First-principles data

| Compound | Case | Method | C_Q(²⁵Mg) [MHz] | Voronoi atomic spin population ρ [electrons] |
|---|---|---|---|---|
| AlN (aluminum nitride) | Y_Al–Mg_Al complex, charge 0, spin 1/2, about Cs symmetry, nucleus: Mg with 4 N at 1.98 to 2.12 Å, part of the defect, 2.12 Å from the atom with the most spin | PBEsol on HSE06 geometries | 13.0 | 0.004 |